DFT results

Calculations on HfRh2Zn (Immm) with r²SCAN yield a density of states within about 0.4 eV of the Fermi level of 0.251 states/eV per atom. With GGA-PBEsol, we obtain for AgBaMg (P4/nmm) a volume of 30.2 Å³/atom. Calculations on In3AlP2Sb2 (Cmm2) with PET-OMAD-S (machine-learned potential) yield a volume of 28.3 Å³/atom. With HSE, we obtain for Cu2ZnGeSeS2Te (Cm) (remark: doubtful: it includes the strain energy of another functional's geometry) an energy of mixing from Cu2ZnGeS3Te and Cu2ZnGeSe3Te in the Cm structure of 8.956 meV/atom. Calculations on MgPb3S2Se2 (R-3m) (on the lattice of Pb3CdS2Se2) with r²SCAN yield a calculated smallest direct gap of 0.982 eV. With GGA-PBEsol, we obtain for O5PTa (P4/nmm) (at 10 GPa) a lowest optical phonon at the zone centre (negative if imaginary) of -111.4 cm⁻¹, a mean electronic relative permittivity of 4.164, a long-wavelength refractive index (mean over directions) of 2.041 and a birefringence (extraordinary less ordinary index) of 0.105. With r2SCAN+SOC, we obtain for NaAgAsCl6 (C2) a volume of 25.7 Å³/atom. With GGA-PBEsol, we obtain for Cl6GeNa2Sn (R3) (on the lattice of Na2SnGeBr6) a lowest optical phonon at the zone centre (negative if imaginary) of 42.96 cm⁻¹.